Computed values

DFT-r2SCAN run on Ca2MgBe6Al3P9 in P63, No. 173 finished: net spin moment = 0.00 μ_B/atom
r2SCAN+rVV10 run on Mn2Zn3Sb4 in R3m, No. 160 finished: formation energy from the elements = 0.04 eV/atom
DFT-r2SCAN run on Mn6TeO12 in R-3, No. 148, (01-12) slab finished: E_surf = 0.90 J/m²
r2SCAN+rVV10 run on Mg5SiP2 in C2/m finished: V/N = 21.5 A^3/atom